PtPd2Te6 (R-3), (10-11) surface, 11.3 Å film; DFT (r2SCAN); N(E) within ~0.2 eV of EF 0.396 states/eV per atom
ordered Hf0.5Ti0.5O2 (No. 30); HISS; theoretical largest eigenvalue gap in the neighborhood of the Fermi level 5.686 eV; theoretical energy gap between occupied and unoccupied states 5.686 eV; vs lab value: Hf0.5Ti0.5O2 (orthorhombic, Pbcn): optical gap = 3.42 eV (film, annealed, indirect allowed transition, XPS Hf:Ti 0.38:0.62, optical absorption)
ordered Sb2Se0.5Te2.5 (No. 8), S dopant on a Te site (site 3 of 5), 1 of 15 replaced; HSE06+D3(BJ) (remark: doubtful: it includes the strain energy of another functional's geometry); ΔE_sub -0.21 eV
Al3PO7 (No. 160), neutral vacancy on the O sublattice (2-fold site), 33-atom cell, chemical potentials of the pure elements; vdW-DF-C09; E_form 4.58 eV